| Formula | Space group | Method | Bulk modulus [GPa] |
|---|---|---|---|
| Al2MgP4Si | I-4, no. 82 | r2SCAN+rVV10 | 87 |
| CaBi2O4 | C2/c | r2SCAN | 31 |
| Bi2CaHfLa2O4 | Amm2, no. 38 | r2SCAN | 65 |
| As4BeIn6Se4 | P-42m, no. 111 | r2SCAN+rVV10 | 51 |
| ordered Hf0.5Zr0.5Be2 | P6/mmm, no. 191 | PBEsol | 128 |
| Ti2NbSi | Cmcm | r2SCAN | 157 |
| B6Co20Ta3 | Fm-3m, no. 225 | r2SCAN | 264 |
| B2BiSZr4 | P-6m2, no. 187 | r2SCAN | 127 |
| ordered ScCd0.5Zn0.5 | Fm-3m, no. 225 | r2SCAN | 78 |
| AuIrMg2Sb2 | P-4m2, no. 115 | r2SCAN+rVV10 | 95 |
| Ge3Mn5N14Zn6 | R3, no. 146 | r2SCAN | 172 |
| AlFeGaOs2Si3 | P-1, no. 2 | r2SCAN | 206 |
| Be3N4W | Pmn2_1, no. 31 | r2SCAN | 192 |
| tetragonal SiS2 | I-42d | r2SCAN | 30 |
| As3S3SeSi3W2 | P-6, no. 174 | r2SCAN+rVV10 | 43 |
| B4ReTc | Pmm2, no. 25 | r2SCAN | 324 |